Simulation summary

1. 1L SnS2/Fe (110): r2SCAN+rVV10 with HSE06 band edges (remark: the sheet didn't stay whole; this method failed a lab check: a barrier's change between two contacts, against spectra) Schottky barrier to the conduction band 0.45 eV, Schottky barrier to the valence band 2.013 eV
2. WP2 (010) contact to triclinic HfZrO4 (001) [baddeleyite (001)]: r2SCAN+rVV10 with HSE06 band edges (remark: this method failed a lab check: a barrier's change between two metals on one substrate) Schottky barrier to the conduction band 1.55 eV, Schottky barrier to the valence band 3.82 eV
3. 1L WSSe (Se side down)/Au (110): r2SCAN+rVV10 with HSE06 band edges (remark: this method failed a lab check: a barrier's change between two contacts, against spectra) Schottky barrier to the conduction band 0.912 eV, Schottky barrier to the valence band 1.018 eV
4. Ni2In on α-Ga2O3(0001): r2SCAN with HSE06 band edges (remark: this method failed its lab check) Schottky barrier to the conduction band 1.30 eV, Schottky barrier to the valence band 3.32 eV
5. NbB/Ga2AsP (001) contact: r2SCAN with HSE06 band edges (remark: this method failed its lab check) Schottky barrier to the conduction band 0.92 eV, Schottky barrier to the valence band 0.89 eV
6. Pm-3m ScAl3(110) on P4/nmm LaCuOS(102): r2SCAN+rVV10 with HSE06 band edges (remark: this method failed a lab check: a barrier's change between two metals on one substrate) Schottky barrier to the conduction band 1.20 eV, Schottky barrier to the valence band 1.65 eV
7. film of Ti (0001) on scheelite-type LiYF4 (101): r2SCAN+rVV10 with HSE06 band edges Schottky barrier to the conduction band 3.12 eV
8. cubic NbN (100) contact to AlAs (110): r2SCAN+rVV10 with HSE06 band edges (remark: this method failed a lab check: a barrier's change between two metals on one substrate) Schottky barrier to the conduction band 0.87 eV, Schottky barrier to the valence band 1.11 eV
9. a-B0.5Ga0.5O1.29N0.14/InGaP2 gate stack: r2SCAN with hybrid band edges (remark: a learned potential made the glass; this method failed its lab check) conduction-band offset ΔEc (B0.5Ga0.5O1.29N0.14 relative to InGaP2) 1.923 eV, valence-band offset ΔEv (barrier for holes) 2.654 eV
10. a-Tb0.9Ta0.1O1.37N0.15/GaN gate stack: r2SCAN with hybrid band edges (remark: a learned potential made the glass; this method failed a lab check: barrier for electrons; 4f levels left out) conduction-band offset ΔEc (Tb0.9Ta0.1O1.37N0.15 relative to GaN) 1.433 eV
11. Mo (110) contact to SiC (110) [F-43m]: r2SCAN+rVV10 with HSE06 band edges (remark: this method failed a lab check: a barrier's change between two metals on one substrate) Schottky barrier to the conduction band 0.29 eV, Schottky barrier to the valence band 1.93 eV; vs experiment: Mo on SiC: Schottky barrier for electrons = 1.3 eV (300 K, n-type, highest reported value); Mo on SiC (6H): Schottky barrier for holes = 1.6 eV (300 K, p-type, I-V)
12. Pt2B (0001) contact to Cu2CdSnTe4 (101): r2SCAN+rVV10 with HSE06 band edges (remark: this method failed a lab check: a barrier's change between two metals on one substrate) Schottky barrier to the conduction band 0.05 eV, Schottky barrier to the valence band 0.46 eV